First-principles data

Calculations on a surface N atom (bonded to H and Si, and to 2 B of the adsorbate; donating an H bond to N; level with the adsorbate-free surface's top heavy atom) beside the adsorbed product of the step N-H* + B2H6 → N-B2H5* + H2 on (0001) surface of β-Si3N4 with NH2 and NH coverages of 6.0 and 6.0 nm⁻² (θ = 0.67 nm⁻²) with r2SCAN ΔSCF on r2SCAN+rVV10 geometries (remark: its lab check passed, but had no case like this; the product may have lower forms) yield a N 1s binding energy (referenced to the vacuum level of the adsorbate-free surface, calibrated to one measured line) of 402.67 eV, a N 1s CLS relative to the substrate component of 2.25 eV, an initial-state contribution to the substrate-referenced nitrogen 1s binding-energy shift of 1.60 eV and a final-state contribution to the N 1s core-level shift relative to the substrate peak of 0.65 eV.